{"compound": "Ga5AlP3As3", "space_group": "P3m1", "method": "r2SCAN-L", "harmonic average of the effective mass of holes over crystal directions [m0]": 0.210}
{"compound": "wurtz-stannite AgCd2GaS4", "system": "-3.6% uniaxial strain along [001]", "method": "PET-OMAD-S+D3(BJ) (machine-learned potential)", "total energy per atom referenced to zero strain [meV/atom]": 6.686, "applied uniaxial stress (σ > 0 for tension) [GPa]": -2.583}
{"compound": "NaGaCl3Br", "space_group": "Cm", "system": "Cm order with 44% unlike pairs", "method": "HSE06 hybrid DFT", "calculated energy band gap [eV]": 5.21}
{"compound": "MnCu4In", "space_group": "F-43m", "system": "spins parallel", "method": "OFR2", "volume per atom [Å³/atom]": 13.5}
{"compound": "HfPd8", "space_group": "I4/mmm", "method": "SCAN", "remark": "doubtful: it includes the strain energy of another functional's geometry", "heat of formation [eV per atom]": -0.48}
{"compound": "Mg2Zn2S3Se", "space_group": "R3m", "method": "r2SCAN meta-GGA", "harmonic average of the effective mass of holes over crystal directions [m0]": 0.645, "median of the optical transition energies [eV]": 6.986}
{"compound": "Mo4VSTe9", "space_group": "Cm", "method": "DFT-LDA", "D(E) averaged from about 0.4 eV below to about 0.4 eV above EF [states/eV per atom]": 0.428}
{"compound": "Sc6Cu4AlIn", "space_group": "Cmmm", "method": "DFT (PBEsol)", "remark": "doubtful: it relaxed to a cell whose proportions differ from the given one's by over 8%", "volume per atom [Å³/atom]": 17.8}
{"compound": "CoAg2Cu2", "space_group": "I4/mmm", "method": "EAM (force field)", "incompressibility [GPa]": 119}
{"compound": "WCr10", "space_group": "C2/m", "system": "+1% biaxial strain in the (010) plane, other dimensions held", "method": "DFT (PBEsol)", "D(E) averaged from about 0.4 eV below to about 0.4 eV above EF [states/eV per atom]": 0.781, "total energy per atom referenced to zero strain [meV/atom]": 4.895, "average of the two in-plane principal stresses (tension taken as positive) [GPa]": 6.559}
{"compound": "Sr2B2O5", "space_group": "Immm", "method": "r2SCANh", "calculated energy band gap [eV]": 4.51}
{"compound": "Cs2SnCl2At2", "space_group": "I4/mmm", "method": "DFT (PBEsol)", "effective mass of electrons [m0]": 0.25}
{"compound": "Fe3Pt2Ni", "space_group": "C2/m", "method": "HSE06 hybrid DFT", "D(E) averaged from about 0.2 eV below to about 0.2 eV above EF [states/eV per atom]": 0.317, "spin polarization near the Fermi level [%]": -29.81, "largest local spin magnetic moment μ_spin [μ_B]": 3.514}
{"compound": "Sn3Bi6SbAs2", "space_group": "C2/m", "method": "r2SCAN meta-GGA", "unit-cell parameter a [Å]": 7.689, "lattice constant b [Å]": 13.14, "c-axis length [Å]": 7.538, "mass per unit volume [g cm⁻³]": 8.685, "⟨dNN⟩ [Å]": 3.057, "∠(a, c) of the conventional cell [degrees]": 109.1}
{"compound": "HfAuZn4", "space_group": "P6/mmm", "system": "-1.6% uniaxial strain along [0001]", "method": "MACE-MPA-0 (machine-learned potential)", "total energy per atom referenced to zero strain [meV/atom]": 1.544, "applied uniaxial stress (σ > 0 for tension) [GPa]": -1.940}
{"compound": "AgCu2O4", "space_group": "Imma", "system": "-0.5% biaxial strain in the (010) plane", "method": "rSCAN", "D(E) averaged from about 0.4 eV below to about 0.4 eV above EF [states/eV per atom]": 0.435}